Formula & Symmetry & Method & Remark & Result \\
\hline
TlAsClF$_3$ & P-1 & DFT-r2SCAN & - & hole mass (at 7° from [10−1]) 2.3 m_e; hole mass (at 33° from [1−10]) 4.8 m_e; hole mass (at 13° from the normal to the ac plane) 6.0 m_e \\
Rh$_2$Pd$_2$Pt & Cmcm & DFT-r2SCAN & metallic, and in good metals electrons carry most of the heat & bulk over shear modulus 2.60; longitudinal sound speed 5.01 km/s; transverse sound speed 2.53 km/s; mean sound speed 2.83 km/s; Debye temperature 346 K; minimum lattice thermal conductivity 0.94 W/(m K) \\
Pt4Zn3Al & I4/mmm & DFT-r2SCAN & - & formation energy -0.76 eV per atom \\
La$_2$Ni$_3$Zn$_2$ & C2/m & DFT-r2SCAN & - & field gradient Vzz (La) -2.79 ×10²¹ V/m²; field gradient's asymmetry (La) 0.47; quadrupole coupling size (La) 13.9 MHz; highest NQR line (La) 2.91 MHz; field gradient Vzz (Zn) 10.3 ×10²¹ V/m²; field gradient's asymmetry (Zn) 0.66 \\
NiAl & C2/m & DFT-r2SCAN & - & wavelength (dip in reflectance) 570 nm; reflectance (dip in reflectance) 39 % \\
LaY3Ru & Cm & DFT-r2SCAN & - & bulk modulus 41 GPa \\
MnAu$_2$I$_4$ & I-42m & r2SCAN+U+rVV10 & - & energy above hull 138 meV/atom; density 6.55 g/cm³; formation energy with spin-orbit coupling -0.213 eV/atom \\
InCrSbO$_6$ & P4$_2$nm & r2SCAN+U shifted to the HSE06 gap & - & computed onset above band gap 0.09 eV; onset of direct absorption at 10 per μm 2.42 eV; direct absorption at 589 nm 0.00 per μm; efficiency of an ideal solar cell 0.5 μm thick by direct absorption 18.3 % \\